First-principles data

formula & symmetry & method & result \\
\hline
Ca$_2$LaTaN$_4$ & Pmn2$_1$ & r²SCAN & formation energy -1.49 eV per atom \\
Ti2Si2O7 & C2/m & r²SCAN+U & energy above hull 3 meV/atom; density 3.60 g/cm³ \\